Hg₃ZnTe₄ (space group I-42m), (110) surface; HSE06, as a correction to r²SCAN+rVV10; ionisation energy calculated with HSE06 5.27 eV; HSE06 electron affinity 4.67 eV
Bi₂MoO₆ (space group Cmce), (111) surface; HSE06, as a correction to r²SCAN+rVV10 (remark: a learned potential puts a cut that couldn't be used 0.08 J/m² lower; the crystal distorts in a learned potential); ionisation energy calculated with HSE06 6.81 eV; HSE06 electron affinity of the most stable surface 5.90 eV
AgInTe2 (space group I-42d), (110) surface; HSE06, as a correction to r²SCAN+rVV10; ionisation energy calculated with HSE06 5.45 eV; HSE06 electron affinity 4.46 eV
BaAl₂Te₄ (space group P4/nbm), (100) surface; HSE06, as a correction to r²SCAN+rVV10; ionisation energy calculated with HSE06 5.75 eV; HSE06 electron affinity of the most stable surface 3.63 eV
RhNbO4 (space group I41md), (100) surface; HSE06, as a correction to r²SCAN+rVV10; ionisation energy calculated with HSE06 7.25 eV; HSE06 electron affinity 4.74 eV
SrYScTe₄ (space group P2/m), (111) surface; HSE06, as a correction to r²SCAN+rVV10; ionisation energy calculated with HSE06 4.88 eV; HSE06 electron affinity 4.06 eV
Y₃AlO₆ (space group Cmc2₁), (110) surface, against: Si; HSE06, as a correction to r²SCAN; ionisation energy calculated with HSE06 6.14 eV; HSE06 electron affinity 0.06 eV
Cd₂SnGeP₄ (space group I-4), (110) surface; HSE06, as a correction to r²SCAN+rVV10; ionisation energy calculated with HSE06 5.58 eV; HSE06 electron affinity of the most stable surface 4.11 eV
β-GaO(OH), (010) surface; HSE06, as a correction to r²SCAN+rVV10; ionisation energy calculated with HSE06 6.35 eV; HSE06 electron affinity of the most stable surface 0.93 eV
Ba₂PdH₄ (space group Pnma), (010) surface; HSE06, as a correction to r²SCAN+rVV10; ionisation energy calculated with HSE06 3.74 eV; HSE06 electron affinity 1.38 eV
Er₂SiI₂ (space group R-3m), (0001) surface; HSE06, as a correction to r²SCAN+rVV10 (remark: 4f levels left out); ionisation energy calculated with HSE06 4.64 eV; HSE06 electron affinity of the most stable surface 4.35 eV
SrCu₂GeS₄ (space group I-42m), (001) surface; HSE06, as a correction to r²SCAN+rVV10; ionisation energy calculated with HSE06 5.56 eV; HSE06 electron affinity of the most stable surface 3.72 eV
GeSiSe₃ (space group C2/m), (201) surface; HSE06, as a correction to r²SCAN+rVV10; ionisation energy calculated with HSE06 6.00 eV; HSE06 electron affinity 4.54 eV
CaZn₂N₂ (space group P-3m1), (0001) surface; HSE06, as a correction to r²SCAN+rVV10 (remark: about 0.6 eV less on a face of like energy); ionisation energy calculated with HSE06 4.23 eV; HSE06 electron affinity of the most stable surface 2.15 eV
half-Heusler TiPtSn (space group F-43m), (110) surface, against: CdTe; HSE06, as a correction to r²SCAN+rVV10; ionisation energy calculated with HSE06 4.87 eV; HSE06 electron affinity 3.56 eV
β-SnF2 (space group P212121), (101) surface; HSE06, as a correction to r²SCAN+rVV10; ionisation energy calculated with HSE06 6.15 eV; HSE06 electron affinity of the most stable surface 1.92 eV
SiS (space group Cmc21), (010) surface; HSE06, as a correction to r²SCAN+rVV10; ionisation energy calculated with HSE06 5.34 eV; HSE06 electron affinity 4.56 eV
LiCuIn₂Se₄ (space group I-4), (101) surface; HSE06, as a correction to r²SCAN+rVV10 (remark: about 0.3 eV less on a face of like energy); ionisation energy calculated with HSE06 5.96 eV; HSE06 electron affinity of the most stable surface 4.24 eV
stannite Cu₂CdSiTe₄, (001) surface; HSE06, as a correction to r²SCAN+rVV10; ionisation energy calculated with HSE06 4.94 eV; HSE06 electron affinity of the most stable surface 3.65 eV
HgInPSe (space group R3m), (11-20) surface; HSE06, as a correction to r²SCAN+rVV10; ionisation energy calculated with HSE06 5.56 eV; HSE06 electron affinity of the most stable surface 4.83 eV
Rb₂CdSnTe₄ (space group I-42m), (110) surface; HSE06, as a correction to r²SCAN+rVV10 (remark: about 2.1 eV more on a face of like energy); ionisation energy calculated with HSE06 3.57 eV; HSE06 electron affinity 2.09 eV
SbSiTe3 (space group R-3), (0001) surface, against: water; HSE06, as a correction to r²SCAN+rVV10; ionisation energy calculated with HSE06 4.84 eV; HSE06 electron affinity 3.92 eV
ilmenite-type ZnTiO₃, (01-12) surface, against: water; HSE06, as a correction to r²SCAN+rVV10; ionisation energy calculated with HSE06 7.63 eV; HSE06 electron affinity 2.86 eV
Cu₂ZnSnS₄ (space group I-42m), (001) surface; HSE06, as a correction to r²SCAN+rVV10; ionisation energy calculated with HSE06 5.40 eV; HSE06 electron affinity 4.21 eV; vs expt.: Cu2ZnSnS4 (I-4): ionisation energy 5.28 eV (single crystal, XPS)
TlGaF6 (space group R-3), (01-12) surface; HSE06, as a correction to r²SCAN+rVV10; ionisation energy calculated with HSE06 11.93 eV; HSE06 electron affinity 6.91 eV
AlSb, (110) surface, against: CdTe; HSE06, as a correction to r²SCAN+rVV10; ionisation energy calculated with HSE06 5.16 eV; HSE06 electron affinity 3.46 eV; vs expt.: ionisation energy 5.15 eV (single crystal, (110) face, photoelectric threshold), electron affinity 3.65 eV (single crystal, (110) face, photoelectric threshold minus gap)
scheelite-type BaWO4 (space group I41/a), (001) surface; HSE06, as a correction to r²SCAN+rVV10; ionisation energy calculated with HSE06 8.09 eV; HSE06 electron affinity 1.77 eV
BiS₂ (space group C2/m), (001) surface; HSE06, as a correction to r²SCAN+rVV10 (remark: from the mean of two unlike faces); ionisation energy calculated with HSE06 5.24 eV; HSE06 electron affinity of the most stable surface 3.62 eV
Ag3PO4 (space group P-43n), (100) surface; HSE06, as a correction to r²SCAN+rVV10 (remark: about 0.4 eV more on a face of like energy; a learned potential puts a cut that couldn't be used 0.06 J/m² lower; the crystal distorts in a learned potential); ionisation energy calculated with HSE06 6.66 eV; HSE06 electron affinity of the most stable surface 4.88 eV
Mg₂CdSe₃ (space group Cc), (010) surface, atoms: as cut, against: GaAs; HSE06, as a correction to r²SCAN+rVV10; ionisation energy calculated with HSE06 5.77 eV; HSE06 electron affinity 2.87 eV
anti-K2NiF4-type Ba₄Bi₂O, (100) surface, atoms: as cut; HSE06, as a correction to r²SCAN+rVV10; ionisation energy calculated with HSE06 3.32 eV; HSE06 electron affinity 2.26 eV
Li₂NbOF₅ (space group Cm), (010) surface; HSE06, as a correction to r²SCAN+rVV10; ionisation energy calculated with HSE06 8.97 eV; HSE06 electron affinity 2.87 eV